According to r²SCAN, TeS [No. 1] (remark: doubtful: it relaxed to a cell whose proportions differ from the given one's by over 8%) has a lowest q = 0 optical phonon frequency ν_opt (minus sign if imaginary) of 47.66 cm⁻¹, an average electronic part of the relative permittivity of 9.315 and a static refractive index n(0) averaged over directions of 3.052.